First-principles data

Ca4CoCuAg2N2 [I4/mmm] was studied in DFT (LDA) (remark: doubtful: it includes the strain energy of another functional's geometry), where its formation energy equals -0.57 eV per atom.
Within DFT-PBEsol, V2CGe MAX phase is found to have a formation energy of -0.59 eV per atom.
Within BEEF-vdW, trigonal IrCu2 [P-3m1, no. 164] is found to have a formation energy of 0.06 eV per atom.
Within r2SCAN+D3(BJ), orthorhombic Ti3MoS2Se6 [Pmm2, no. 25] is found to have a formation energy of -1.09 eV per atom.
trigonal HgSn2Se2Te [P3m1, no. 156] was studied in BEEF-vdW, where its formation energy equals -0.24 eV per atom.
trigonal Ge5Si2C [P3m1, no. 156] was studied in LAK, where its formation energy equals 0.32 eV per atom.
Within SevenNet-0 (machine-learned potential), trigonal HgAlSeI [P3m1, no. 156] (remark: doubtful: it relaxed to a cell whose proportions differ from the given one's by over 8%) is found to have a formation energy of -0.61 eV per atom.
Within DFT (LDA), NaAgAl2S2Te2 [C2] (remark: doubtful: it includes the strain energy of another functional's geometry) is found to have a formation energy of -0.72 eV per atom.